Computed values

[r2SCAN] amorphous multicomponent oxide with In, Ga and Zn cations in a mole ratio of 1:2:1, O atom (bonded to 2 In, 1 Ga and 1 Zn; 2.70 Å from the defect) at an O vacancy holding one H (charge +1; as H on metal; the missing O was bonded to 2 In and 1 Ga; nearest metals Ga at 1.9 Å, In at 2.3 Å, In at 2.3 Å, Zn at 3.0 Å and In at 3.7 Å) (remark: not checked against measurements; a learned potential made the glass; without the cell's charged background, about 0.2 eV higher per unit of positive charge; with the core hole its sign may differ): initial-state O 1s core-level shift (CLS) from the mean O binding energy in the defect-free film = -0.24 eV, defect-induced initial-state shift in the O 1s binding energy of the same atom = 0.21 eV
[r2SCAN] amorphous multicomponent oxide with In, Ga and Zn cations in a mole ratio of 2:1:2, O atom (neighbours Zn at 1.88 Å (which has 4 O), Zn at 1.88 Å (4 O), In at 2.03 Å (5 O); 2.48 Å from the defect) at interstitial H (charge -1; as H on metal; nearest metals In at 1.8 Å, In at 2.0 Å, Zn at 2.4 Å, Zn at 2.7 Å and In at 3.2 Å) (remark: not checked against measurements; a learned potential made the glass; usually not the lowest form at this charge; without the cell's charged background, about 0.2 eV higher per unit of positive charge; with the core hole its sign may differ): initial-state O 1s core-level shift (CLS) from the mean O binding energy in the defect-free film = -0.82 eV, defect-induced initial-state shift in the O 1s binding energy of the same atom = -0.82 eV
[r2SCAN] amorphous multicomponent oxide with In, Ga and Zn cations in a mole ratio of 2:1:1, O atom (bonded to 2 In, 1 Ga and 1 Zn; 3.30 Å from the defect) at two interstitial H from a split H2 (charge 0; as one H on metal and a hydroxyl; the metals nearest to either H are In at 1.7 Å, Zn at 2.5 Å, Ga at 2.6 Å, In at 2.6 Å and Ga at 3.0 Å) (remark: not checked against measurements; a learned potential made the glass; the structure isn't a minimum in HSE06; with the core hole its sign may differ): initial-state O 1s core-level shift (CLS) from the mean O binding energy in the defect-free film = 0.13 eV, defect-induced initial-state shift in the O 1s binding energy of the same atom = -0.01 eV
[r2SCAN] amorphous multicomponent oxide with In, Ga and Zn cations in a mole ratio of 2:3:1, O atom (bonded to 2 Ga and 1 Zn; 3.28 Å from the defect) at an O vacancy (charge +2; the missing O was bonded to 3 In and 1 Ga; nearest metals In at 2.4 Å, In at 2.4 Å, In at 2.5 Å, Ga at 2.6 Å and Ga at 2.6 Å) (remark: not checked against measurements; a learned potential made the glass; includes a lasting rearrangement of the glass; without the cell's charged background, about 0.2 eV higher per unit of positive charge; with the core hole its sign may differ): initial-state O 1s core-level shift (CLS) from the mean O binding energy in the defect-free film = -0.20 eV, defect-induced initial-state shift in the O 1s binding energy of the same atom = -0.01 eV
[r2SCAN] amorphous oxide of Ga and Zn in the atomic ratio 1:5, O atom (bonded to 1 Ga and 3 Zn; 2.66 Å from the defect) at an O vacancy holding two H (charge 0; as two H on metals; the missing O was bonded to 1 Ga and 3 Zn; nearest metals Ga at 1.6 Å, Zn at 2.1 Å, Zn at 2.2 Å, Zn at 3.0 Å and Zn at 3.5 Å) (remark: not checked against measurements; a learned potential made the glass; includes a lasting rearrangement of the glass; with the core hole its sign may differ): initial-state O 1s core-level shift (CLS) from the mean O binding energy in the defect-free film = -0.43 eV, defect-induced initial-state shift in the O 1s binding energy of the same atom = -0.48 eV
[r2SCAN] amorphous multicomponent oxide with In, Ga and Zn cations in a mole ratio of 1:4:1, O atom (bonded to 3 Ga; 1.90 Å from the defect) at interstitial H (charge -1; as a hydroxyl; nearest metals Ga at 2.4 Å, Ga at 2.5 Å, Ga at 2.6 Å, Ga at 3.0 Å and In at 3.1 Å) (remark: not checked against measurements; a learned potential made the glass; metals trap two of the electrons, and in HSE06 such forms are almost never as stable as charge +1; without the cell's charged background, about 0.2 eV higher per unit of positive charge; with the core hole its sign may differ): initial-state O 1s core-level shift (CLS) from the mean O binding energy in the defect-free film = 0.11 eV, defect-induced initial-state shift in the O 1s binding energy of the same atom = 0.03 eV
[r2SCAN] amorphous In2O3, O atom (bonded to 4 In; 3.01 Å from the defect) at an O vacancy (charge 0; the missing O was bonded to 4 In; nearest metals In at 1.7 Å, In at 2.2 Å, In at 2.3 Å, In at 2.6 Å and In at 3.8 Å) (remark: not checked against measurements; a learned potential made the glass; it may ionize in a larger cell; includes a lasting rearrangement of the glass; with the core hole its sign may differ): initial-state O 1s core-level shift (CLS) from the mean O binding energy in the defect-free film = 0.38 eV, defect-induced initial-state shift in the O 1s binding energy of the same atom = 0.27 eV
[r2SCAN] amorphous oxide of In and Zn in the atomic ratio 2:1, O atom (bonded to 4 In; 3.99 Å from the defect) at interstitial H (charge -1; as H on metal; nearest metals In at 1.8 Å, In at 1.9 Å, Zn at 2.6 Å, In at 3.2 Å and Zn at 3.5 Å) (remark: not checked against measurements; a learned potential made the glass; usually not the lowest form at this charge; without the cell's charged background, about 0.2 eV higher per unit of positive charge; with the core hole its sign may differ): initial-state O 1s core-level shift (CLS) from the mean O binding energy in the defect-free film = 0.26 eV, defect-induced initial-state shift in the O 1s binding energy of the same atom = -0.08 eV
[r2SCAN] amorphous In-Ga-Zn oxide (In:Ga:Zn = 1:1:4), O atom (bonded to 1 Ga and 3 Zn; 2.78 Å from the defect) at an O vacancy holding one H (charge -1; as H on metal; the missing O was bonded to 2 Ga and 2 Zn; nearest metals Zn at 1.3 Å, Ga at 1.9 Å, Ga at 2.4 Å, Zn at 2.5 Å and Zn at 2.9 Å) (remark: not checked against measurements; a learned potential made the glass; metals trap two of the electrons, and in HSE06 such forms are almost never as stable as charge +1; without the cell's charged background, about 0.2 eV higher per unit of positive charge; with the core hole its sign may differ): initial-state O 1s core-level shift (CLS) from the mean O binding energy in the defect-free film = 0.02 eV, defect-induced initial-state shift in the O 1s binding energy of the same atom = -0.20 eV
[r2SCAN] amorphous InGaZnO4, O atom (bonded to 2 In and 2 Zn; 3.47 Å from the defect) at an O vacancy with one H 2.7 Å away (charge -1; as H on metal; the missing O was bonded to 1 In and 3 Zn; the metals nearest to the vacant site are In at 1.4 Å, Zn at 2.2 Å, Zn at 2.4 Å, Zn at 3.0 Å and In at 3.2 Å) (remark: not checked against measurements; a learned potential made the glass; metals trap two of the electrons, and in HSE06 such forms are almost never as stable as charge +1; includes a lasting rearrangement of the glass; without the cell's charged background, about 0.2 eV higher per unit of positive charge; with the core hole its sign may differ): initial-state O 1s core-level shift (CLS) from the mean O binding energy in the defect-free film = -0.19 eV, defect-induced initial-state shift in the O 1s binding energy of the same atom = -0.41 eV
[r2SCAN] amorphous In-Zn oxide (In:Zn = 1:2), O atom (bonded to 2 In and 1 Zn; to 3 In and 1 Zn without the defect; 3.19 Å from the defect) at an O vacancy holding one H (charge -1; as H on metal; the missing O was bonded to 4 Zn; nearest metals Zn at 1.6 Å, Zn at 1.6 Å, Zn at 1.8 Å, Zn at 2.1 Å and Zn at 3.3 Å) (remark: not checked against measurements; a learned potential made the glass; it may ionize in a larger cell; metals trap two of the electrons, and in HSE06 such forms are almost never as stable as charge +1; without the cell's charged background, about 0.2 eV higher per unit of positive charge; with the core hole its sign may differ): initial-state O 1s core-level shift (CLS) from the mean O binding energy in the defect-free film = 0.23 eV, defect-induced initial-state shift in the O 1s binding energy of the same atom = -0.08 eV
[r2SCAN] amorphous oxide of In and Zn in the atomic ratio 1:1, O atom (bonded to 1 In and 2 Zn; 2.02 Å from the defect) at interstitial H (charge -1; as a hydroxyl; nearest metals Zn at 2.4 Å, Zn at 2.5 Å, Zn at 2.6 Å, Zn at 2.8 Å and In at 3.3 Å) (remark: not checked against measurements; a learned potential made the glass; it may ionize in a larger cell; metals trap two of the electrons, and in HSE06 such forms are almost never as stable as charge +1; without the cell's charged background, about 0.2 eV higher per unit of positive charge; with the core hole its sign may differ): initial-state O 1s core-level shift (CLS) from the mean O binding energy in the defect-free film = 0.21 eV, defect-induced initial-state shift in the O 1s binding energy of the same atom = 0.25 eV
[r2SCAN] amorphous oxide of Ga and Zn in the atomic ratio 5:1, O atom (bonded to 3 Ga; 2.58 Å from the defect) at an O vacancy (charge 0; the missing O was bonded to 3 Ga; nearest metals Ga at 1.5 Å, Ga at 1.6 Å, Ga at 2.8 Å, Ga at 3.1 Å and Ga at 3.7 Å) (remark: not checked against measurements; a learned potential made the glass; with the core hole its sign may differ): initial-state O 1s core-level shift (CLS) from the mean O binding energy in the defect-free film = -0.11 eV, defect-induced initial-state shift in the O 1s binding energy of the same atom = 0.06 eV
[r2SCAN] amorphous oxide of In and Zn in the atomic ratio 5:1, O atom (bonded to 4 In; 3.11 Å from the defect) at an O vacancy (charge 0; the missing O was bonded to 3 In and 1 Zn; nearest metals In at 2.0 Å, In at 2.2 Å, In at 2.5 Å, Zn at 3.3 Å and In at 3.5 Å) (remark: not checked against measurements; a learned potential made the glass; it may ionize in a larger cell; with the core hole its sign may differ): initial-state O 1s core-level shift (CLS) from the mean O binding energy in the defect-free film = -0.29 eV, defect-induced initial-state shift in the O 1s binding energy of the same atom = 0.10 eV
[r2SCAN] amorphous multicomponent oxide with In, Ga and Zn cations in a mole ratio of 2:1:3, O atom (bonded to 2 In and 2 Ga; 3.65 Å from the defect) at interstitial H (charge -1; as a hydroxyl; nearest metals Zn at 2.3 Å, In at 2.5 Å, Zn at 2.6 Å, In at 2.8 Å and In at 2.8 Å) (remark: not checked against measurements; a learned potential made the glass; it may ionize in a larger cell; metals trap two of the electrons, and in HSE06 such forms are almost never as stable as charge +1; without the cell's charged background, about 0.2 eV higher per unit of positive charge; with the core hole its sign may differ): initial-state O 1s core-level shift (CLS) from the mean O binding energy in the defect-free film = -0.17 eV, defect-induced initial-state shift in the O 1s binding energy of the same atom = 0.05 eV
[r2SCAN] amorphous oxide of Ga and Zn in the atomic ratio 1:2, O atom (bonded to 4 Zn; 2.53 Å from the defect) at interstitial H (charge +1; as a hydroxyl; nearest metals Zn at 2.4 Å, Zn at 2.4 Å, Zn at 2.4 Å, Ga at 2.6 Å and Zn at 2.8 Å) (remark: not checked against measurements; a learned potential made the glass; includes a lasting rearrangement of the glass; without the cell's charged background, about 0.2 eV higher per unit of positive charge; with the core hole its sign may differ): initial-state O 1s core-level shift (CLS) from the mean O binding energy in the defect-free film = -0.65 eV, defect-induced initial-state shift in the O 1s binding energy of the same atom = -0.48 eV